Simulation summary

crystal, space group, system, functional, remark, result
AgTiSi2, "P4/nmm, No. 129", -, LDA, doubtful: it includes the strain energy of another functional's geometry, formation energy from the elements -0.32 eV/atom
BaSr3O8, Fmmm, -2% uniaxial strain along [001], PET-OMAD-S (machine-learned potential), -, strain energy Es 3.735 meV atom⁻¹; σ_uniaxial (tensile > 0) -3.919 GPa
η-TiNi3, P63/mmc, -, BEEF-vdW, -, DOS near EF (about ±0.4 eV) 0.348 states/eV per atom
Al6Cu3Pt, "P3m1, No. 156", -, r2SCAN, -, DOS near EF (about ±0.2 eV) 0.259 states/eV per atom